With r2SCAN meta-GGA, we obtain for Cs2SrTa2O7 [P-1] a ρ_calc of 5.22 g/cm3 and a cohesion energy of 6.08 eV per atom.
With r2SCAN meta-GGA, we obtain for WO3 [P4/nmm] a ρ_calc of 6.90 g/cm3, a decomposition energy ΔE_d (compound minus competing phases) of 10 meV per atom and a cohesion energy of 6.43 eV per atom. As measured, WO3 (P21/c) has a density of 7.16 g/cm³ and a cohesive energy of 2439.8 kJ/mol (atomisation enthalpy at 298 K).